Computed values

SnSi2Ge3 (space group P3m1, #156), +1% uniaxial strain along [0001]
functional: GFN1-xTB (tight binding)
energy relative to the unstrained cell: 0.828 meV/atom
uniaxial stress, positive in tension: 1.072 GPa

Fe2Co (space group Fmmm)
functional: PBEsol
magnetic moment: 2.22 μB per atom